Calculated properties

When Cd2GeSe4 in Fmm2 is calculated with HSEsol, the onset of strong absorption (10 per μm) is 3.053 eV, the reflectance at 589 nm is 21.58 %, the refractive index at 589 nm is 2.735, the extinction coefficient at 589 nm is 0.003, the refractive index at 193 nm is 1.998 and the extinction coefficient at 193 nm is 1.651. When Al$_{3}$Ga$_{3}$N$_{5}$P in P1 is calculated with HSE06, the onset of strong absorption (10 per μm) is 4.760 eV, the reflectance at 589 nm is 16.10 %, the refractive index at 589 nm is 2.340, the extinction coefficient at 589 nm is 0.000, the refractive index at 193 nm is 2.978 and the extinction coefficient at 193 nm is 0.994. When Ag$_{2}$CdSSeSnTe$_{2}$ in P1 is calculated with HSE06, the onset of strong absorption (10 per μm) is 2.082 eV, the reflectance at 589 nm is 25.21 %, the refractive index at 589 nm is 2.925, the extinction coefficient at 589 nm is 0.488, the refractive index at 193 nm is 2.054 and the extinction coefficient at 193 nm is 1.826. We ran rev-vdW-DF2 on ZnSbI in P21/m and found that its onset of strong absorption (10 per μm) is 1.742 eV, its reflectance at 589 nm is 31.21 %, its refractive index at 589 nm is 3.400, its extinction coefficient at 589 nm is 0.641, its refractive index at 193 nm is 1.374 and its extinction coefficient at 193 nm is 1.508.